Calculated properties

r²SCAN gives LiIrB (Fddd) a width of the hyperbolic energy window of 0.00 eV, a chroma C* of 1, a L* colour parameter of 73, a CIE a* of 1, a b* component in CIE L*a*b* color space of 1 and a smallest principal plasma frequency ħω_p of 1.47 eV.